orthorhombic CdAs<sub>2</sub> (010) (No. 33), 8.5 Å thick layer | PET-OMAD-S+D3(BJ) (machine-learned potential) | surface energy 0.8 J/m^2
MgFe4Sn6 (I-42m), (100) surface, 9.8 Å film | PBEsol | surface energy 1.2 J/m^2
tetragonal Sc<sub>2</sub>ZnAl<sub>2</sub> (100) (No. 127), 9.8 Å thick layer | r2SCAN | surface energy 1.6 J/m^2
tetragonal Fe<sub>4</sub>CoPd<sub>2</sub>Ni (110) (No. 99), 5.6 Å thick layer | r2SCAN (remark: doubtful: it includes the strain energy of another functional's geometry) | surface energy 2.1 J/m^2
rhombohedral AgCu<sub>3</sub>Ni<sub>2</sub>Sn<sub>2</sub> (11-20) (No. 166), 10.7 Å thick layer | BEEF-vdW (remark: doubtful: it includes the strain energy of another functional's geometry) | surface energy 0.9 J/m^2
orthorhombic Ta<sub>4</sub>Pd (001) (No. 69), 11.1 Å thick layer | r2SCAN | surface energy 2.6 J/m^2
orthorhombic TaRh<sub>2</sub> (001) (No. 62), 12.3 Å thick layer | r2SCAN | surface energy 2.4 J/m^2
tetragonal TiMo<sub>2</sub>Al<sub>2</sub> (100) (No. 127), 10.1 Å thick layer | PBEsol | surface energy 2.8 J/m^2
orthorhombic La<sub>3</sub>FeC<sub>3</sub> (100) (No. 63), 8.6 Å thick layer | HSE03 (remark: doubtful: it includes the strain energy of another functional's geometry) | surface energy 1.3 J/m^2
monoclinic Cu<sub>4</sub>ZnAl (010) (No. 12), 3.5 Å thick layer | r²SCAN+D3(BJ) | surface energy 2.0 J/m^2
orthorhombic In<sub>3</sub>Se<sub>2</sub> (100) (No. 43), 6.1 Å thick layer | HSE06 (remark: doubtful: it includes the strain energy of another functional's geometry) | surface energy 0.2 J/m^2
tetragonal Ta<sub>2</sub>Co (100) (No. 140), 9.1 Å thick layer | EAM (force field) | surface energy 2.4 J/m^2
monoclinic MgAu<sub>3</sub>Zn<sub>4</sub> (010) (No. 12), 9.1 Å thick layer | r²SCAN+SOC (remark: doubtful: it includes the strain energy of another functional's geometry) | surface energy 1.2 J/m^2
monoclinic SrLa<sub>2</sub>SnO<sub>6</sub> (001) (No. 14), 12.0 Å thick layer | PBEsol | surface energy 0.8 J/m^2
Cs2RbFeF6 (Fm-3m), (110) surface, 6.5 Å film | HSE06 | surface energy 0.3 J/m^2
monoclinic Sr<sub>2</sub>ZnGa<sub>2</sub> (010) (No. 12), 7.1 Å thick layer | r2SCAN | surface energy 0.8 J/m^2